Simulation summary

1. scandium platinum antimonide (Sc6PtSb2) [P-62m], Mössbauer hyperfine parameters of 121Sb: r2SCAN Sb isomer shift relative to InSb 1.84 mm/s, eQV_zz(Sb) 0.32 mm/s, electric field gradient (EFG) V_zz at antimony nuclei -0.74 ×10²¹ V/m², asymmetry parameter of the electric field gradient at Sb 0.00
2. Ca2Lu2Sn2O [I4/mmm]: r2SCAN volume-normalised absorption cross-section of a small spherical particle in water over 400–700 nm 15 μm²/μm³, volume-normalised absorption cross-section of a small spherical particle in water over 700–1350 nm 5.3 μm²/μm³
3. gallium aluminum chromium oxide (GaAlCr2O6) [R3]: r²SCAN+U band-gap shift per unit pressure 12.3 meV/GPa, computed V(dE_g/dV) -2.92 eV, computed a_V (lowest direct gap) -3.01 eV, relative change in magnetic moment per unit volumetric strain, (dM/M)/(dV/V) 0.16, bulk modulus 238 GPa
4. K2WBr4F2 [C2/m]: r²SCAN+U+rVV10 Néel temperature 5.1 K, T_ord (mean field) 13 K, T_CW -13 K, bandwidth of the spin-wave dispersion 3.4 meV, maximum magnon velocity 3.2 km/s
5. Hf2PdZn3 intermetallic [Fmmm]: r2SCAN L* value 80, colour parameter a* 0.00, CIELAB b* (+ yellow, − blue) 6, metric chroma C*_ab 6
6. vanadium aluminum carbide (V12Al3C8) [P63/mcm]: r2SCAN average V Bader charge 1.22 e, average Al Bader charge -0.26 e, average C Bader charge -1.74 e
7. C13H12N4O2 [P-1]: r²SCAN+rVV10 heat of formation -0.13 eV atom⁻¹
8. barium selenate [P21/c]: r2SCAN energy separation ΔE to the next valence band 0.00 eV
9. silver palladium fluoride (AgPdF6) [P-1]: r2SCAN elastic modulus c24 -10.7 GPa, elastic modulus c25 -7.4 GPa, elastic modulus c26 -7.4 GPa, elastic modulus c34 1.5 GPa, elastic modulus c35 -8.1 GPa, elastic modulus c36 -2.4 GPa
10. cesium sodium cadmium oxide (CsNaCd3O4) [Cm]: r²SCAN shifted to the HSE06 gap refractive index extrapolated to infinite wavelength 2.02, electronic dielectric constant 4.08, n(589 nm) 2.32, Δn(λ → ∞) 0.073, birefringence at 589 nm 0.254, photon energy at which the direct absorption coefficient reaches 1 μm⁻¹ 2.02 eV
11. lithium tin fluoride (LiSnF3) [R3m]: r2SCAN average Li Bader charge 0.92 e, average Sn Bader charge 1.59 e, average F Bader charge -0.84 e
12. zirconium telluride (Zr3Te4) [P63/m]: r²SCAN+rVV10 ρλ along the worst axis 110 ×10⁻¹⁶ Ω m²